DFT results

| Formula | Space group | System | Functional | Result | measured |
|---|---|---|---|---|---|
| Ba2UCuO6 | I4/m | F substituting for O (4-fold site), 1 in 18 | DFT-PBEsol | cell length a 5.756 Å; cell parameter along the c axis 8.884 Å; mean distance between the dopant and its 2 nearest neighbours 2.218 Å; relative change in volume per atom 1.146 % | - |
| monoclinic hafnium dioxide (HfO$_{2}$) | No. 12 | - | DFT-HSE06 | cell length a 6.052 Å; unit-cell edge length b 8.813 Å; cell parameter along the c axis 5.653 Å; mass density 8.141 g/cc; average nearest-neighbor distance ⟨d$_{NN}$⟩ 2.038 Å; interaxial angle β in the conventional cell 121.3 degrees | HfO2 (phase not stated): density = 10.108 g/cm³ (X-ray diffraction) |